Simulation summary

r²SCAN gives MgIn$_{19}$ (space group P4/mmm, No. 123) an ω$_p$ of 8.06 eV, a Fermi velocity v$_F$ (rms) of 12.4 ×10⁵ m/s, a figure of merit ρ$_{0λ}$ of 10.0 ×10⁻¹⁶ Ω m², a lowest plasma frequency ω$_p$ of 7.54 eV, a largest intraband plasma frequency of 8.30 eV and a ρλ product along the best axis of 9.50 ×10⁻¹⁶ Ω m².

r2SCAN+rVV10 gives C$_{16}$H$_{18}$OS (space group P$\bar{1}$, No. 2) a formation energy from the elements of -0.09 eV/atom.

r²SCAN gives V$_2$Co$_3$Si (space group P6$_3$/mmc, No. 194) a fractional change in magnetic moment per fractional change in volume of 4.21 and a bulk modulus −V(∂P/∂V) of 179 GPa.

r²SCAN predicts that ZrReSi2 (space group Pbam) has a D(E$_F$) of 0.51 per eV per atom.